First-principles data

Compound	Symmetry	System	Functional	Remark	Formation energy per atom [eV/atom]	expt.
Al2 As3 Bi2 Ga3	R3m	-	DFT-PBEsol	-	-0.09	-
ordered GaTe0.5Se0.5	P3m1	-	MACE-MPA-0+D3(BJ) (machine-learned potential)	-	-0.45	-
C3 Nb3 Ta1 V2	Cm	-	MACE-MPA-0 (machine-learned potential)	-	-0.50	-
Al1 Mo1 Os2	Fm-3m	-	r2SCAN+rVV10	-	-0.20	-
Ba2SrHf3O9	Cmmm	-	DFT-PBEsol	-	-3.39	-
SnSiO4	P321	-	DFT-r2SCAN	doubtful: it includes the strain energy of another functional's geometry	-2.20	-
Hg8S7Se	P3m1	-	DFT-PBEsol	doubtful	-0.22	-
Ni1 Ti2	Fm-3m	-	DFT-PBEsol	-	0.06	Ni1 Ti2 (Fd-3m): formation enthalpy -20 kcal/mol (298 K)
Sr2CaWO6	Fm-3m	-	DFT-PBEsol	-	-2.83	-
rock-salt NbC	Fm-3m	-	DFT-PBE	-	-0.64	formation enthalpy -33.2 kcal/mol (298 K)
Ge1 Ni1 O4 Rb1	Pna21	-	PBE+U	-	-1.67	-
Cl2 Li1 N2 Sc1	P21/c	-	DFT-PBEsol	-	-1.18	-
Ba4 O15 Sr1 Zr5	Cmmm	-	DFT-PBE	-	-3.27	-
Ge1 Ni3 Pd1 Si3	Pm	-	DFT-PBE	-	-0.44	-
Ge1 Hf1 In2 O7	Cm	-	MACE-MPA-0 (machine-learned potential)	-	-2.24	-
Bi4 Cl3 P3	Cm	-	DFT-PBE	-	-0.23	-
Hf2 Se6 V1	P-3m1	-	DFT (LDA)	-	-1.12	-
C1 Ge2 Sn1	P-6m2	-	DFT-PBE	-	0.48	-
Bi1 Ga1 Ni3 Zn3	Amm2	-	PET-OMat-S (machine-learned potential)	-	0.03	-
trichromium silicide	Pm-3n	-	DFT-PBEsol	-	-0.40	formation enthalpy -33.7 kcal/mol, or -0.365 eV/atom (298 K)
ordered Ti0.5Zr0.5Se2	-	atomically thin sheet	DFT-PBEsol	-	-1.20	-
BaSrTi2O6	Fm-3m	-	DFT-PBEsol	-	-3.24	-
InGa5As5Sb	P3m1	-	DFT-r2SCAN	doubtful: it includes the strain energy of another functional's geometry	-0.36	-
N2 Nb1 Ti1	R3m	-	r2SCAN+rVV10	doubtful: it includes the strain energy of another functional's geometry	-1.35	-